Computed values

Q: What does rev-vdW-DF2 give for monoclinic magnesium tin oxide (MgSnO$_2$) (Pm, monoclinic)?
A: The mean atomic volume is 15.9 Å³ per atom.

Q: What does DFT-r2SCAN give for TaW (P2/m) (+0.5% uniaxial strain along [100])?
A: The mean atomic volume is 16.8 Å³ per atom.